First-principles data

1. IrMo (space group R3̄m, #166), Hᵢ⁰, 32 atoms/cell: GGA-PBEsol DOS within ~0.4 eV of EF 0.803 states/eV per atom